Computed values

Crystal  Functional  Remark  log10 of the rate constant of the forward reaction in s⁻¹ at 200 °C  log10 of the rate constant of the forward reaction in s⁻¹ at 300 °C  log10 of the rate constant of the forward reaction in s⁻¹ at 400 °C  Base-10 logarithm of the per-site reverse rate constant in s⁻¹ at 300 °C and unit coverages
NBN* → BN* + N* on Ir(211)  harmonic transition-state theory on optB88-vdW//rev-vdW-DF2  the same calculation in rev-vdW-DF2 missed its lab check on barriers; the barrier may be too low, as DFT didn't follow the whole path  6.7  7.8  8.6  -1.4
loss of a C atom from CCC* to the Ru(101̄5) surface, leaving C2* + C*  harmonic transition-state theory on optB88-vdW//rev-vdW-DF2  the same calculation in rev-vdW-DF2 missed its lab check on barriers  2.4  4.2  5.5  -3.4